Calculated properties

Calculations on neutral N in an interstitial position (N_i) in Sc2Pd2Pb (P4/mbm, tetragonal) (30-atom simulation cell, with respect to the elemental phases) with r²SCAN+SOC (remark: doubtful: it includes the strain energy of another functional's geometry) yield an energy of formation of -0.80 eV.